{"compound": "initially unpassivated molybdenum (211) surface with sulfur adsorbed to an areal density of 6.2 atoms/nm²", "system": "surface unit cell of 0.97 nm²", "method": "r2SCAN+rVV10", "remark": "from a provisional projection; r2SCAN+rVV10's magnetism here may be an artefact", "mean ICOHP of the intact back bonds to Mo before the modification (surface Mo bonded to 1 S of the added atoms) [eV]": -2.28, "mean ICOHP of the intact back bonds to Mo after the modification (surface Mo bonded to 1 S of the added atoms) [eV]": -2.10}